Computed values

According to DFT-HSE06, cubic ordered Hf0.25Ti0.75N (Pm-3m, #221) has a calculated bandgap of 0.00 eV.

At the DFT-PBEsol level, ZrTi2NbN4 (Cmmm) shows a calculated bandgap of 0.00 eV.

At the DFT-r2SCAN level, trigonal ordered AlSe0.75S0.25 (P3m1, #156) (on the lattice of Ga4Se3S) shows a calculated bandgap of 1.28 eV.

At the PBE0 level, 4H-Si (+2% biaxial strain in the (11-20) plane) shows a calculated bandgap of 1.65 eV. Experimentally, unstrained Si (Fd-3m) has a band gap of 1.11 eV (300 K).